* Zn_Ni in a-Ni60Nb40, mean over sites: PBEsol on r²SCAN geometries (remark: not checked against measurements; a learned potential made the glass; only 2 sites gave a value; sites were chosen for an easy hop of the host's atom) binding energy to a neighbouring Ni vacancy (positive if they attract) 0.10 eV, barrier to hop into a neighbouring Ni vacancy 0.10 eV